Calculations on RaSb2O6 (P-31m) with DFT-LDA (remark: doubtful: it includes the strain energy of another functional's geometry) yield a ΔE$_f$ of -2.23 eV/atom.
Calculations on SrAlNbO5 (C2/c) with DFT-LDA (remark: doubtful: it includes the strain energy of another functional's geometry) yield a ΔE$_f$ of -3.35 eV/atom.
With PET-MAD-S 1.6 (machine-learned potential), we obtain for ScHfCu (I4mm) a ΔE$_f$ of -0.13 eV/atom.
Calculations on Sr$_2$Ag$_2$In (C2/c) with mBEEF (remark: doubtful: it includes the strain energy of another functional's geometry) yield a ΔE$_f$ of -0.44 eV/atom.
Calculations on FePtCu$_2$ (P4mm) with GGA-PBEsol yield a ΔE$_f$ of -0.03 eV/atom.
Calculations on Ba$_2$Sr$_4$TiO$_8$ (I4/mmm) with OFR2 (remark: doubtful: it includes the strain energy of another functional's geometry) yield a ΔE$_f$ of -2.84 eV/atom.
Calculations on KZnSb (P63/mmc) with PET-OMat-S (machine-learned potential) yield a ΔE$_f$ of -0.39 eV/atom.
Calculations on Sn4GeSe5 (I4) with r²SCAN yield a ΔE$_f$ of -0.35 eV/atom.
Calculations on Pt$_5$Al (Cmmm) with r2SCAN+SOC yield a ΔE$_f$ of -0.46 eV/atom.
With PET-OMAD-S (machine-learned potential), we obtain for TiPd2Au4 (C2/m) a ΔE$_f$ of -0.37 eV/atom.
With PBEsol+D3(BJ), we obtain for NaMgSb (P4/nmm) (remark: doubtful: it includes the strain energy of another functional's geometry) a ΔE$_f$ of -0.50 eV/atom.
With r2SCAN+D3(BJ), we obtain for Sb$_4$STe$_5$ (Pm) a ΔE$_f$ of -0.14 eV/atom.
Calculations on a two-dimensional crystal of CuV$_2$F$_{12}$ (P$\bar{1}$) (1 layer) with r2SCAN+D3(BJ) yield a ΔE$_f$ of -2.68 eV/atom.
With GGA-PBEsol, we obtain for GaAl6N7 (Imm2) a ΔE$_f$ of -1.37 eV/atom.
With GGA-PBEsol, we obtain for V$_4$O$_2$HF$_7$ (P1) a ΔE$_f$ of -2.37 eV/atom.
Calculations on GaAl$_2$C (P6$_3$/mmc) with r²SCAN yield a ΔE$_f$ of -0.08 eV/atom.